Calculations on a gain peak (mostly the antisymmetric deformation of CH3 bonded to N) in the infrared difference spectrum (after less before, reacting groups only, field normal to the surface, 20 cm-1 line width) of the step La-O-H* + Hf(NMe2)4 → La-O-Hf(NMe2)3* + HNMe2 (earlier: LaCp3 binds at O-H and loses Cp as CpH, then H2O replaces the grafted group's Cp with OH, releasing CpH (twice)) on (101) surface of α-cristobalite SiO₂ with 4.9 Q³ silanols/nm² (1.6 nm² cell) with r2SCAN+rVV10 (remark: such values missed their lab check in r2SCAN+rVV10; other bonds also changed, which the equation doesn't show; the product may have lower forms) yield a harmonic wavenumber of 1469 cm-1.